Relaxed structures from a DFT study of Ge on P's site at the B core of the 30° Shockley partial in BP (F-43m)

They can include metastable forms and reference structures, such as a clean host or a free molecule. Learned potentials proposed many of the starting structures, and made any amorphous part.

The defect in the dipole's cell (B288GeP287, net moment 1 μB), relaxed in r2SCAN:
576
Lattice="17.1489 -15.7539 0.7958 16.2748 15.7539 -0.6512 0 0 12.8304" pbc="T T T"
P 10.003 7.536 -0.249
B 11.875 8.187 -0.159
B 22.995 8.188 -0.193
P 13.77 4.907 -0.103
P 19.336 4.908 -0.08
B 15.624 5.56 -0.082
B 21.174 5.569 -0.12
P 15.606 7.525 -0.096
P 21.156 7.523 -0.132
B 17.46 8.176 -0.09
P 17.465 10.139 -0.071
P 11.889 10.166 -0.144
B 13.764 10.81 -0.083
B 19.316 10.789 -0.087
P 17.545 2.287 -0.011
B 13.817 2.943 -0.048
B 19.379 2.947 -0.034
P 13.809 12.78 -0.022
P 19.34 12.752 -0.037
B 15.685 13.432 0.006
P 10.334 -0.368 0.146
P 15.791 -0.334 0.087
B 12.127 0.313 0.075
B 17.621 0.323 0.069
B 10.367 -2.345 0.243
B 21.471 -2.284 0.215
P 23.408 -5.565 0.359
B 8.578 -5.028 0.38
B 25.269 -4.889 0.444
P 8.58 -3.116 0.374
P 25.274 -2.901 0.401
P 6.719 -5.631 0.47
B 4.905 -2.349 0.572
B 27.164 -2.344 0.667
P 4.957 -0.354 0.703
B 3.176 0.331 0.785
P 32.962 -0.334 0.922
Ge 27.343 -0.305 1.037
B 31.146 0.343 0.961
P 3.363 2.309 0.956
B 5.263 2.95 1.031
P 5.304 4.92 1.101
B 27.609 3.019 1.232
P 27.624 4.963 1.264
B 7.186 5.549 1.255
B 9.067 8.208 1.322
P 9.144 2.239 1.43
P 25.776 2.388 1.434
P 10.961 4.9 1.423
B 23.936 5.606 1.38
P 23.924 7.547 1.384
B 11.002 2.928 1.489
B 22.144 2.964 1.513
P 16.56 4.905 1.532
P 22.107 4.923 1.471
B 12.824 5.561 1.481
B 18.405 5.559 1.523
P 12.812 7.532 1.461
P 18.386 7.519 1.51
B 14.675 8.182 1.502
B 20.231 8.172 1.483
P 20.23 10.126 1.497
P 14.686 10.151 1.523
B 16.548 10.801 1.542
P 7.674 -0.543 1.598
B 20.406 0.33 1.648
P 14.763 2.286 1.582
P 20.319 2.294 1.57
B 16.606 2.942 1.58
P 16.588 12.767 1.598
B 18.446 13.424 1.592
B 16.824 -12.769 1.745
P 13.026 -0.344 1.713
P 18.575 -0.331 1.676
P 24.068 -0.284 1.69
B 9.384 0.29 1.716
B 14.855 0.323 1.682
P 14.968 -13.427 1.754
P 16.869 -10.805 1.806
B 18.729 -10.154 1.823
P 18.745 -8.187 1.848
B 15.036 -7.529 1.844
P 15.021 -5.569 1.834
B 16.865 -4.914 1.823
P 11.289 -2.98 1.849
P 16.823 -2.951 1.777
B 13.112 -2.307 1.789
B 18.666 -2.295 1.775
B 13.189 -10.138 1.856
P 13.191 -8.184 1.874
B 20.607 -7.538 1.888
P 20.599 -5.567 1.873
B 11.32 -4.939 1.888
B 22.459 -4.907 1.93
P 22.428 -2.934 1.866
B 24.281 -2.243 1.923
P 24.35 -8.214 2.029
B 9.498 -7.564 1.971
P 9.491 -5.623 1.976
B 7.649 -2.439 1.965
P 26.226 -5.554 2.092
B 5.798 -4.983 2.096
P 5.81 -3.039 2.127
B 25.713 0.555 2.096
B 28.11 -4.92 2.244
P 28.137 -2.937 2.297
B 6.028 0.294 2.277
B 30.04 -2.303 2.38
P 2.266 -0.343 2.37
B 0.45 0.333 2.414
P 30.219 -0.323 2.544
P 6.214 2.258 2.627
B 28.472 0.413 2.714
P 28.52 2.36 2.805
B 8.131 2.866 2.941
P 8.132 4.868 2.903
B 26.7 5.618 2.889
B 24.84 3.12 2.998
P 24.841 5.019 2.982
B 10.005 5.547 2.992
P 10.003 7.537 2.959
B 11.874 8.19 3.049
B 23.001 8.18 3.015
P 11.961 2.275 3.141
P 23.057 2.33 3.123
P 13.767 4.906 3.105
P 19.34 4.907 3.127
B 15.622 5.56 3.126
B 21.179 5.568 3.086
P 15.606 7.525 3.11
P 21.158 7.523 3.074
B 17.461 8.177 3.116
P 17.468 10.141 3.135
P 11.887 10.17 3.066
B 13.762 10.811 3.127
B 19.322 10.792 3.118
B 23.078 0.348 3.239
P 17.55 2.288 3.195
B 13.812 2.94 3.162
B 19.385 2.946 3.172
P 13.801 12.782 3.188
P 19.357 12.757 3.166
B 15.677 13.432 3.216
P 17.727 -13.437 3.338
P 15.807 -0.333 3.291
P 21.295 -0.321 3.291
B 12.068 0.313 3.304
B 17.639 0.324 3.272
B 19.6 -12.776 3.363
B 14.079 -12.745 3.388
P 14.107 -10.791 3.441
P 19.65 -10.811 3.428
B 15.954 -10.142 3.421
P 15.963 -8.182 3.444
B 17.814 -7.53 3.448
P 17.801 -5.567 3.437
B 14.09 -4.919 3.438
P 14.05 -2.959 3.395
P 19.61 -2.951 3.404
B 15.884 -2.297 3.37
B 21.455 -2.283 3.426
P 10.233 -0.375 3.375
B 21.524 -10.167 3.488
P 21.544 -8.191 3.509
B 12.267 -7.535 3.49
P 12.253 -5.582 3.48
B 19.653 -4.915 3.457
B 10.352 -2.331 3.455
P 10.428 -8.199 3.551
B 23.415 -7.54 3.599
P 23.419 -5.551 3.568
B 8.554 -4.963 3.593
P 8.54 -3.002 3.59
P 25.302 -2.869 3.606
P 6.717 -5.625 3.678
B 25.293 -4.869 3.652
B 4.938 -2.352 3.776
B 27.23 -2.251 3.906
P 5.078 -0.373 3.884
B 25.78 0.547 3.929
B 3.248 0.322 3.962
P 32.94 -0.336 4.146
P 27.47 -0.279 4.206
B 31.12 0.342 4.197
P 3.377 2.303 4.155
B 5.271 2.942 4.227
P 5.309 4.917 4.303
B 27.612 3.048 4.424
P 25.789 2.405 4.504
P 27.623 4.979 4.469
B 7.189 5.548 4.46
B 9.068 8.212 4.53
P 9.118 2.229 4.646
P 10.956 4.894 4.631
B 23.933 5.612 4.616
P 23.923 7.55 4.609
B 10.99 2.919 4.699
B 22.137 2.967 4.731
P 16.561 4.905 4.738
P 22.104 4.926 4.688
B 12.821 5.556 4.688
B 18.406 5.559 4.729
P 12.811 7.529 4.668
P 18.385 7.519 4.716
B 14.676 8.18 4.708
B 20.23 8.17 4.689
P 14.688 10.148 4.728
P 20.227 10.124 4.707
B 16.551 10.799 4.747
P 24.167 -0.268 4.786
P 14.766 2.286 4.786
P 20.313 2.295 4.787
B 16.608 2.943 4.786
P 16.593 12.765 4.8
B 18.452 13.423 4.793
P 13.043 -0.342 4.902
P 18.562 -0.331 4.902
B 14.866 0.323 4.877
B 20.384 0.33 4.882
P 14.963 -13.43 4.97
B 16.822 -12.769 4.958
P 16.867 -10.804 5.016
B 18.728 -10.152 5.033
P 15.02 -5.569 5.043
B 16.864 -4.913 5.032
P 11.292 -2.981 5.049
P 16.82 -2.951 4.987
B 13.116 -2.306 4.991
B 18.662 -2.295 4.987
B 9.276 0.278 4.985
B 13.19 -10.132 5.063
P 13.193 -8.18 5.082
P 18.745 -8.185 5.056
B 15.037 -7.527 5.053
B 20.608 -7.533 5.097
P 20.603 -5.561 5.08
B 11.321 -4.939 5.09
B 22.466 -4.898 5.136
P 22.44 -2.922 5.07
B 24.304 -2.226 5.116
P 24.353 -8.212 5.235
B 9.498 -7.564 5.169
P 9.492 -5.624 5.165
P 26.228 -5.548 5.303
B 5.793 -4.988 5.308
B 7.623 -2.432 5.262
P 5.797 -3.047 5.352
B 28.108 -4.914 5.456
P 28.141 -2.935 5.524
B 5.914 0.312 5.549
B 30.038 -2.305 5.6
P 2.296 -0.344 5.553
B 0.478 0.333 5.601
P 7.614 -0.539 5.664
P 30.158 -0.321 5.788
P 6.19 2.271 5.848
B 28.314 0.364 5.884
P 28.47 2.342 5.998
P 8.127 4.872 6.113
B 26.703 5.614 6.098
B 8.121 2.875 6.152
B 24.9 2.973 6.195
P 24.871 4.941 6.187
B 10.003 5.547 6.199
P 10.004 7.536 6.165
B 22.994 8.189 6.224
P 11.97 2.276 6.344
P 23.082 2.315 6.325
P 13.77 4.906 6.311
P 19.335 4.909 6.336
B 15.624 5.56 6.333
B 21.173 5.57 6.295
P 15.607 7.524 6.318
P 21.155 7.524 6.283
B 11.876 8.187 6.255
B 17.461 8.175 6.324
P 17.466 10.139 6.343
P 11.892 10.164 6.27
B 13.767 10.806 6.332
B 19.317 10.789 6.327
B 23.219 0.358 6.415
P 17.544 2.288 6.405
B 13.818 2.942 6.367
B 19.378 2.948 6.381
P 13.815 12.774 6.393
P 19.341 12.751 6.377
B 15.689 13.43 6.42
P 17.737 -13.438 6.54
P 15.791 -0.333 6.504
P 21.372 -0.319 6.478
B 12.127 0.313 6.491
B 17.619 0.324 6.486
B 14.053 -12.765 6.598
B 19.608 -12.778 6.564
P 14.095 -10.801 6.649
P 19.654 -10.812 6.632
B 15.948 -10.149 6.63
P 17.802 -5.567 6.644
B 14.086 -4.918 6.646
P 14.045 -2.958 6.604
P 19.617 -2.946 6.61
B 15.879 -2.297 6.579
B 21.468 -2.282 6.631
P 10.335 -0.368 6.561
B 21.527 -10.17 6.693
P 15.96 -8.185 6.652
P 21.546 -8.192 6.715
B 12.264 -7.536 6.698
B 17.814 -7.531 6.656
P 12.248 -5.581 6.689
B 19.656 -4.912 6.664
B 10.367 -2.345 6.658
P 10.421 -8.195 6.761
B 23.416 -7.54 6.806
P 23.418 -5.55 6.775
B 8.578 -5.027 6.795
P 8.58 -3.116 6.79
P 25.292 -2.862 6.821
P 6.719 -5.63 6.886
B 25.289 -4.866 6.862
B 4.905 -2.35 6.986
B 27.21 -2.253 7.135
P 4.959 -0.355 7.116
B 3.178 0.331 7.197
P 32.97 -0.337 7.333
B 31.157 0.336 7.375
P 3.365 2.309 7.371
B 5.264 2.95 7.445
P 27.367 -0.284 7.502
P 5.305 4.921 7.516
B 27.602 3.026 7.651
P 27.62 4.967 7.679
B 7.187 5.55 7.67
B 9.069 8.209 7.735
P 9.144 2.238 7.845
P 25.771 2.396 7.838
P 10.962 4.899 7.837
B 23.934 5.61 7.799
P 23.923 7.549 7.802
B 11.002 2.927 7.904
B 22.143 2.966 7.93
P 16.56 4.906 7.948
P 22.106 4.925 7.888
B 12.825 5.558 7.894
B 18.405 5.56 7.939
P 12.813 7.528 7.874
P 18.386 7.52 7.925
B 14.676 8.18 7.917
B 20.231 8.172 7.898
P 14.688 10.148 7.937
P 20.23 10.127 7.913
P 7.674 -0.543 8.013
P 14.763 2.286 7.997
P 20.318 2.295 7.987
B 16.606 2.943 7.996
B 16.55 10.799 7.956
P 16.59 12.764 8.013
B 18.448 13.423 8.007
P 13.025 -0.343 8.129
P 18.575 -0.33 8.093
P 24.077 -0.276 8.093
B 9.384 0.29 8.13
B 14.855 0.323 8.098
B 20.405 0.331 8.066
P 14.971 -13.433 8.168
B 16.826 -12.771 8.16
P 16.869 -10.807 8.221
B 18.729 -10.154 8.238
P 15.02 -5.57 8.249
B 16.865 -4.914 8.238
P 16.822 -2.951 8.193
B 13.112 -2.306 8.205
B 18.665 -2.294 8.191
B 13.187 -10.138 8.272
P 13.191 -8.184 8.289
P 18.745 -8.187 8.263
B 15.035 -7.529 8.26
B 20.608 -7.536 8.303
P 20.601 -5.565 8.287
B 11.319 -4.938 8.303
B 22.461 -4.903 8.345
P 11.289 -2.98 8.265
P 22.43 -2.93 8.281
B 24.283 -2.235 8.338
P 24.352 -8.213 8.443
B 9.497 -7.562 8.389
P 9.49 -5.621 8.393
B 7.648 -2.439 8.38
B 25.766 0.534 8.407
P 26.232 -5.553 8.507
B 5.798 -4.983 8.512
P 5.81 -3.039 8.542
B 28.116 -4.925 8.658
P 28.156 -2.951 8.724
B 6.027 0.294 8.692
B 30.057 -2.315 8.799
P 2.272 -0.344 8.782
B 0.46 0.331 8.824
P 30.252 -0.335 8.962
B 28.473 0.335 9.033
P 6.214 2.257 9.041
P 28.518 2.33 9.194
P 8.132 4.867 9.318
B 26.701 5.617 9.304
B 8.131 2.865 9.355
B 24.844 3.112 9.406
P 24.843 5.013 9.397
B 10.005 5.545 9.406
P 10.004 7.534 9.373
B 23.001 8.18 9.432
P 23.061 2.331 9.539
P 13.767 4.906 9.52
P 19.34 4.907 9.543
B 15.622 5.56 9.541
B 21.179 5.568 9.503
P 15.606 7.525 9.526
P 21.158 7.523 9.491
B 11.877 8.182 9.461
B 17.461 8.177 9.532
P 11.891 10.156 9.477
B 13.764 10.805 9.542
B 19.322 10.792 9.534
B 23.097 0.351 9.646
P 11.96 2.275 9.556
P 17.55 2.288 9.611
B 13.812 2.94 9.577
B 19.386 2.946 9.588
P 17.469 10.141 9.551
P 13.807 12.773 9.607
P 19.357 12.757 9.582
B 15.682 13.429 9.632
P 15.808 -0.333 9.707
P 21.307 -0.319 9.704
B 12.067 0.313 9.72
B 17.64 0.324 9.689
P 17.73 -13.438 9.751
B 14.077 -12.762 9.8
B 19.601 -12.776 9.777
P 19.651 -10.811 9.843
B 15.952 -10.147 9.836
P 14.05 -2.959 9.81
P 19.612 -2.95 9.819
B 15.884 -2.297 9.785
B 21.458 -2.283 9.841
P 10.233 -0.375 9.791
P 14.104 -10.801 9.854
B 21.524 -10.167 9.903
P 15.961 -8.185 9.859
P 21.544 -8.192 9.923
B 12.266 -7.536 9.905
B 17.814 -7.532 9.863
P 12.253 -5.582 9.896
P 17.801 -5.568 9.851
B 14.09 -4.919 9.853
B 19.653 -4.915 9.871
B 10.351 -2.331 9.87
P 10.428 -8.2 9.967
B 23.415 -7.541 10.013
P 23.419 -5.553 9.982
B 8.553 -4.962 10.009
P 8.54 -3.002 10.006
P 25.305 -2.876 10.02
P 6.717 -5.625 10.095
B 25.293 -4.875 10.065
B 4.938 -2.352 10.192
B 27.238 -2.268 10.318
P 5.078 -0.373 10.3
B 25.811 0.525 10.296
B 3.248 0.321 10.378
P 27.502 -0.299 10.585
P 32.957 -0.337 10.556
B 31.149 0.333 10.6
P 3.376 2.302 10.57
B 5.27 2.941 10.642
P 5.308 4.915 10.718
B 27.621 3.028 10.826
P 25.801 2.382 10.905
P 27.628 4.967 10.877
B 7.189 5.546 10.875
B 9.066 8.206 10.943
P 10.956 4.894 11.047
B 23.936 5.606 11.031
P 23.925 7.547 11.025
P 9.118 2.229 11.061
B 10.989 2.919 11.114
B 22.141 2.966 11.147
P 22.106 4.924 11.103
B 12.821 5.556 11.104
B 18.406 5.559 11.145
P 12.811 7.528 11.083
P 18.385 7.519 11.132
B 14.676 8.179 11.125
B 20.23 8.17 11.105
P 14.688 10.148 11.145
P 20.227 10.124 11.122
P 24.192 -0.278 11.192
P 14.766 2.286 11.202
P 20.316 2.295 11.202
B 16.608 2.943 11.201
P 16.56 4.905 11.154
B 16.551 10.799 11.164
P 16.593 12.765 11.217
B 18.452 13.423 11.21
P 13.043 -0.342 11.317
P 18.567 -0.331 11.317
B 14.866 0.323 11.292
B 20.392 0.33 11.295
P 14.969 -13.434 11.381
B 16.824 -12.769 11.372
P 16.867 -10.805 11.43
B 18.728 -10.153 11.447
B 16.864 -4.914 11.447
P 16.821 -2.951 11.402
B 13.116 -2.306 11.407
B 18.663 -2.295 11.401
B 9.275 0.279 11.4
B 13.191 -10.136 11.475
P 13.193 -8.183 11.496
P 18.745 -8.186 11.471
B 15.037 -7.528 11.468
B 20.608 -7.535 11.511
P 15.021 -5.569 11.458
P 20.602 -5.563 11.494
B 11.321 -4.94 11.505
P 11.292 -2.981 11.464
P 22.44 -2.926 11.483
B 24.305 -2.239 11.529
P 24.351 -8.216 11.65
B 9.499 -7.566 11.584
P 9.492 -5.625 11.58
B 22.464 -4.903 11.55
P 26.225 -5.557 11.716
B 5.793 -4.987 11.724
B 7.623 -2.432 11.678
P 5.797 -3.046 11.768
B 28.111 -4.933 11.859
P 28.138 -2.964 11.932
B 30.035 -2.308 12.012
P 2.295 -0.344 11.972
B 0.478 0.332 12.019
B 5.913 0.312 11.966
P 7.613 -0.539 12.08
P 30.185 -0.32 12.176
B 28.385 0.377 12.217
P 6.189 2.27 12.264
P 28.487 2.336 12.405
P 8.127 4.872 12.528
B 26.707 5.604 12.509
B 8.12 2.875 12.568
B 24.909 2.952 12.606
P 24.877 4.928 12.6
B 10.003 5.547 12.615
P 23.087 2.309 12.74
B 23.235 0.355 12.828
P 11.97 2.276 12.76
P 21.382 -0.321 12.892
P 17.736 -13.438 12.956
B 14.059 -12.759 13.008
B 19.606 -12.78 12.98
P 19.652 -10.814 13.047
B 15.95 -10.147 13.044
P 14.045 -2.958 13.019
P 19.618 -2.946 13.025
B 15.879 -2.297 12.994
P 14.1 -10.799 13.063
B 21.525 -10.173 13.108
P 15.962 -8.184 13.067
P 21.542 -8.198 13.13
B 12.264 -7.538 13.112
B 17.814 -7.531 13.071
P 12.248 -5.583 13.104
P 17.803 -5.566 13.059
B 14.086 -4.919 13.061
B 19.657 -4.913 13.079
P 10.423 -8.201 13.174
B 23.409 -7.549 13.221
